Calculated properties

r2SCAN predicts that Er1 Pt1 Sn1 (P-62m, No. 189) has a ħΩ_p of 3.1 eV, a vF,rms of 0.51 ×10⁶ m/s, a sum of the spin-up and spin-down DOS at the Fermi energy of 0.29 per eV per atom, a λe-ph of 0.22, an electron-phonon coupling parameter for transport of 0.25 and an energy below which phonons contribute 50% of the transport coupling constant λtr of 9.8 meV.

r2SCAN+rVV10 gives Al1 Ga1 Se4 Sr1 (P4/nbm, No. 125) an average on-site IFC (Sr) of 56 N/m, an average on-site IFC (Ga) of 157 N/m, an average on-site IFC (Al) of 184 N/m and an average on-site IFC (Se) of 122 N/m.

r2SCAN+rVV10 gives barium tetrachloroaluminate (P2/c, No. 13) a shortest Al–Cl distance of 2.14 Å and a shortest Ba–Cl distance of 3.14 Å.

r2SCAN+SOC gives electrons in ZnIn2Te2S2 (P1) a peak thermoelectric power factor per relaxation time at 300 K for a thermopower magnitude of 100 μV/K or more of 1.6 ×10¹⁰ W/(m K² s) and a peak thermoelectric power factor per relaxation time at 600 K for a thermopower magnitude of 100 μV/K or more of 6.0 ×10¹⁰ W/(m K² s).

HSE06+SOC predicts that hole carriers in Cu2 Te4 W1 (I-42m, No. 121) has a maximum power factor divided by relaxation time at 300 K of 6.4 ×10¹⁰ W/(m K² s), a maximum power factor divided by relaxation time at 600 K of 17 ×10¹⁰ W/(m K² s) and a maximum power factor divided by relaxation time at 900 K of 31 ×10¹⁰ W/(m K² s).

r2SCAN+SOC gives conduction-band electrons in Au2 K2 P2 Se6 (C2/m, No. 12) a maximum power factor divided by relaxation time at 300 K of 6.1 ×10¹⁰ W/(m K² s), a maximum power factor divided by relaxation time at 600 K of 20 ×10¹⁰ W/(m K² s) and a maximum power factor divided by relaxation time at 900 K of 34 ×10¹⁰ W/(m K² s).

r2SCAN+SOC predicts that B1 La3 N2 O3 (Pnma, No. 62) has a thermopower of the undoped material at 900 K assuming DOS-proportional scattering of -852 uV/K.

r2SCAN predicts that L12 NbIr3 (600 K) has a median heat-carrier MFP of 18 nm, a median phonon group velocity (heat-carrying modes) of 2.0 km/s and a median relaxation time of heat-carrying phonons of 9.9 ps.

HSE06+SOC gives hole carriers in dicopper oxide (Fd-3m, No. 227) a S (600 K, doping 1e+18 cm⁻³) of 663 uV/K, a S (600 K, doping 1e+19 cm⁻³) of 466 uV/K, a S (600 K, doping 1e+20 cm⁻³) of 278 uV/K and a S (600 K, doping 1e+21 cm⁻³) of 139 uV/K.

r2SCAN gives Mg31ZnO32 (Pm-3m) a shortest Mg–O distance of 2.08 Å and a shortest Zn–O distance of 2.13 Å.

r2SCAN predicts that As4 Be2 Si1 Sn1 (I-4, No. 82) has a calculated smallest direct gap including spin–orbit coupling (SOC) of 1.29 eV.

r2SCAN and HSE06 predicts that Mn1 S5 Zn4 (P3m1, No. 156) has a static dielectric constant of 8.1.

r2SCAN gives BaPt2S4 (P21/m) (at 300 K) a median heat-carrier MFP of 28 nm, a median phonon group velocity (heat-carrying modes) of 1.8 km/s and a median relaxation time of heat-carrying phonons of 15 ps.

r2SCAN gives B1 S3 Tb1 (Pna21, No. 33) a peak center of the strongest Raman line of 423 cm⁻¹, an area percentage of the strongest Raman peak of 15, a Raman efficiency of the strongest peak of 220 ×10⁻⁹ per cm per sr, a spectrally integrated Raman efficiency (all bands) of 1500 ×10⁻⁹ per cm per sr and an average high-frequency dielectric constant ε∞ of 6.24.

r2SCAN and HSE06 gives copper hydrogen selenite (P21/c, No. 14) a static dielectric constant of 5.6.

r2SCAN+SOC predicts that conduction-band electrons in F13 K1 Sb4 (I4/m, No. 87) has a S (300 K, doping 1e+18 cm⁻³) of -627 uV/K, a S (300 K, doping 1e+19 cm⁻³) of -430 uV/K, a S (300 K, doping 1e+20 cm⁻³) of -239 uV/K and a S (300 K, doping 1e+21 cm⁻³) of -80 uV/K.